{"formula": "zinc monoxide (ZnO)", "case": "Ag-for-Zn substitution next to a N-for-O substitution, charge +1, spin 1/2, about Cs symmetry, nucleus: Zn with 4 O at 1.92 to 2.10 Å, 2.83 Å from the atom with the most spin, mean of 2 alike", "xc": "DD-PBE0 on HSE06 geometries", "remark": "this charge is never the stable one; the ground state is unsure; the isotropic part lacks core polarization", "⁶⁷Zn Fermi contact parameter a [MHz]": 10.0, "axial component (A∥ − A_iso)/2 of the ⁶⁷Zn hyperfine tensor [MHz]": 2.08}